Computed values

Crystal  Symmetry  Case  Theory  Remark  Result
TiCoPtAl  P4222  -  PBEsol+SOC  -  calculated band gap 0.0 eV
Zr2CrWTa4C8  No. 2  ε_biax = +3% in the (001) plane, all other strains zero  OFR2  -  magnetization M 0.1 μB per atom
Ba2Zn2Se3S  No. 12  -  PBEsol+D3(BJ)  doubtful: it includes the strain energy of another functional's geometry  relative energy vs. Pm ordering 1.163 meV per atom
Fe7Ga  I4/mmm  -  MACE-MPA-0 (machine-learned potential)  -  frequency of the lowest Γ-point optical mode (negative values denote imaginary frequencies) 152.4 cm-1
Ag3Pd5  No. 44  -  rev-vdW-DF2  -  calculated band gap 0.0 eV
CdMnOS  No. 59  parallel spin configuration  hybrid DFT (HSE06)  -  magnetization M 1.2 μB per atom
Hg3Zn2Te5  No. 8  -  Stillinger-Weber (force field)  -  G_VRH 16.46 GPa; VRH Young's modulus 44.16 GPa; Poisson's ratio (Hill) 0.341; longitudinal sound speed in the polycrystalline material 3.074 km s⁻¹; speed of sound (shear waves, polycrystal) 1.508 km s⁻¹; ΘD (elastic) 159.8 K
C13H10N4S5  No. 5  at a pressure of 0.5 GPa  DFT (LDA)  -  calculated band gap 0.4 eV
Ta3C2  No. 63  -  optPBE-vdW  doubtful: it includes the strain energy of another functional's geometry  E_f -0.5 eV per atom
Mg3Y3PtCu2  No. 189  at a pressure of 4 GPa  DFT (r2SCAN)  -  cell volume per atom 20 Å3/atom
BaAlCuS3  No. 63  -  hybrid DFT (HSE06)  -  calculated band gap 1.7 eV
Cu3Fe7Ni2Pd2  No. 99  -  DFT-PBEsol  -  cell volume per atom 12 Å3/atom